[r²SCAN] R8 Ge (space group R-3) (remark: doubtful: it includes the strain energy of another functional's geometry): energy relative to the lonsdaleite structure = 154.2 meV/atom
[PET-OMat-S (machine-learned potential)] R8 elemental silicon (space group R-3, #148): energy relative to the lonsdaleite structure = 163.8 meV/atom